Calculated properties

According to DFT-HSE06, TeO3 [R-3c] has a theoretical least direct gap of 3.04 eV.